First-principles data

Compound  System  Functional  Remark  Ground-state Bader charge of Si [e]  Atoms-in-molecules (AIM) charge on Si with the core vacancy present and its charge counted [e]
CH3-terminated amorphous SiO2 (4.1 Si-CH3 nm⁻²)  surface Si atom (bonded to 2 O and C, and to O of the adsorbate; 1.8 Å below the adsorbate-free surface's top heavy atom) beside reacted butanal (turned into C5H11O (with CH3 from the slab, on Si)), coverage 0.69 per nm²  r2SCAN on r2SCAN+rVV10 geometries  one small patch, and a learned potential made the glass; other products may be lower  3.12  3.01
Si(110):H with a single H on every topmost Si atom  surface Si atom (bonded to 3 Si, and to C of the adsorbate; level with the adsorbate-free surface's top heavy atom) beside reacted CF2 (turned into CHF2 (with H from the slab, on Si)), coverage 0.80 per nm²  r2SCAN on r2SCAN+rVV10 geometries  other products may be lower  0.56  -0.81